First-principles data

ScGe2(010) (Cmcm) deposited on Sr3Ti2O7(001) (I4/mmm) by r2SCAN+rVV10 (remark: this method failed a lab check: work of separation) → W_sep 2.30 J/m^2
LaSi on SiGe(001) by r2SCAN → interface energy 0.522 J/m^2